The (Mg_Al + S_N) complex in wurtzite AlN (charge +1, spin 1/2, about Cs symmetry, nucleus: Al with 4 N at 1.87 to 1.90 Å, 1.9 Å from the atom with the most spin, mean of 2 alike) was studied in DD-PBE0 on HSE06 geometries (remark: the isotropic part lacks core polarization), where its ²⁷Al isotropic hyperfine coupling constant equals -26.2 MHz and its axial part b of the aluminum-27 hyperfine interaction (A∥ = A_iso + 2b) equals 0.74 MHz.

The point defect Moᵢ in α-Al₂O₃ (charge +2, spin 1, about S6 symmetry, nucleus: Al with 6 O at 1.82 to 2.00 Å, 3.71 Å from the atom with the most spin, mean of 6 alike) was studied in r²SCAN on HSE06 geometries (remark: the isotropic part lacks core polarization), where its ²⁷Al isotropic hyperfine coupling constant equals 3.66 MHz and its axial part b of the aluminum-27 hyperfine interaction (A∥ = A_iso + 2b) equals 0.58 MHz.